Calculated properties

Within HSE06, BeCN2 [Pca21] is found to have a calculated bandgap energy of 3.05 eV.
Within r²SCAN, CdNaAs [P63mc] is found to have a calculated bandgap energy of 0.10 eV.
Cr2MgTe4 [Fd-3m] was studied in r2SCAN+rVV10, where its calculated bandgap energy equals 0.37 eV.
LiHfMnH6 [F-43m] was studied in r²SCAN, where its calculated bandgap energy equals 2.26 eV.
RhAuGe2S6 [Pc] was studied in r2SCAN+rVV10, where its calculated bandgap energy equals 1.35 eV.
In3ScO6 [P2/c] was studied in r²SCAN, where its calculated bandgap energy equals 2.39 eV.
Cu2NbO4F [Pma2] was studied in r²SCAN, where its calculated bandgap energy equals 0.96 eV.
Within r2SCANh, WRh2O6 [P42/mnm] is found to have a calculated bandgap energy of 0.88 eV.
HfScLaO5 [C2/m] was studied in r²SCAN, where its calculated bandgap energy equals 3.07 eV.
WSnHfSe6 [P21/m] was studied in r2SCAN+rVV10, where its calculated bandgap energy equals 0.00 eV.
Within r²SCAN, CdMgSi [P63mc] is found to have a calculated bandgap energy of 0.00 eV.
Pb4OSe3 [Pm-3m] was studied in r2SCAN+rVV10, where its calculated bandgap energy equals 0.00 eV.
Within r²SCAN, AuCu2CoReGe [P4/nmm] is found to have a calculated bandgap energy of 0.00 eV.
HfCuAsSe [P3m1] (start: HSE06) was studied in GW (G0W0 from HSE06), where its calculated bandgap energy equals 0.52 eV.
GaScSb2 [Pnma] was studied in r2SCAN+rVV10, where its calculated bandgap energy equals 0.00 eV.
Within r2SCAN+rVV10, CrHfNSe2 [P3] is found to have a calculated bandgap energy of 0.00 eV.
Within r²SCAN, BeCo2Ti [Fm-3m] is found to have a calculated bandgap energy of 0.00 eV.
Within r²SCAN, WBa2S5 [P212121] is found to have a calculated bandgap energy of 1.03 eV.
Co3MnTi4 [Im-3m] was studied in r²SCAN, where its calculated bandgap energy equals 0.00 eV.
SnPdFeGeS4 [P-1] (no spin) was studied in r2SCAN+rVV10, where its calculated bandgap energy equals 0.00 eV.
Within G0W0 with spin-orbit coupling, ordered Mg2Ge0.25Si0.75O4 [P-4m2] is found to have a calculated bandgap energy of 7.96 eV.
OsBiO4 [P-1] was studied in HSE06, where its calculated bandgap energy equals 1.78 eV.
Within r2SCAN+U, Mn3Ca2O8 [C2/m] is found to have a calculated bandgap energy of 2.04 eV.
Within HSE06, LuB3O6 [Pca21] is found to have a calculated bandgap energy of 7.29 eV.